DFT results

[GGA-PBE] GeSi3 in #12: mean atomic volume = 21 Å^3/atom
[GFN1-xTB (tight binding)] SnGe3 in R3m: mean atomic volume = 26 Å^3/atom